Q: What does RPBE on rescaled rev-vdW-DF2 geometries give for Hf in place of one Mo atom 1.2 Å below the Si-terminated hexagonal MoSi2(10-11) surface (remark: the same calculation in rev-vdW-DF2 missed its lab check on pure metals)?
A: The Hf-for-Mo substitution energy vs. solid hafnium and molybdenum is -0.11 eV and the segregation energy relative to the equivalent site 4.6 Å below the surface (negative if this site is favored) is -0.42 eV.